Computed values

Task: estimate the DFT (PBE) result for rhombohedral K$_{2}$TaNbO$_{6}$ in R3m.
Answer: energy of formation -2.62 eV per atom

Task: estimate the r2SCAN meta-GGA result for tetragonal Sr$_{6}$SnGeO$_{2}$ in P4/mmm (remark: doubtful: it includes the strain energy of another functional's geometry).
Answer: energy of formation -1.65 eV per atom

Q: What does MACE-MPA-0+D3(BJ) (machine-learned potential) give for zincblende InSb?
A: The energy of formation is -0.04 eV per atom.
Experimentally, InSb (F-43m) has a formation enthalpy of -30.5 kJ/mol, or -0.158 eV/atom (zincblende, 300 K).

Task: estimate the DFT (PBEsol) result for monoclinic Sn$_{3}$Si$_{3}$Ge$_{2}$ in Cm (remark: doubtful: it includes the strain energy of another functional's geometry).
Answer: energy of formation 0.17 eV per atom